Calculated properties

Calculations on CoSeCl (space group C2/m) with r2SCAN+rVV10 yield a K0 of 40 GPa. Calculations on rock-salt SrPo with PET-MAD-S 1.6 (machine-learned potential) yield a K0 of 33 GPa. With PET-OMat-S (machine-learned potential), we obtain for orthorhombic Cr3TiTa2P3 (space group Amm2) a K0 of 233 GPa. With PBEsol, we obtain for orthorhombic AlLa2Si (space group Amm2) a K0 of 57 GPa. Calculations on orthorhombic RuBC (space group Amm2) with r2SCAN yield a K0 of 300 GPa. With PET-MAD-S 1.6 (machine-learned potential), we obtain for AlSb (space group F-43m) a K0 of 51 GPa. As measured, it has a bulk modulus of 59.3 GPa (single crystal, 300 K). With PBEsol, we obtain for rhombohedral Fe3Sc (space group R-3m) a K0 of 166 GPa. Calculations on rhombohedral ZrBaP2 (space group R-3m) with PBEsol yield a K0 of 77 GPa.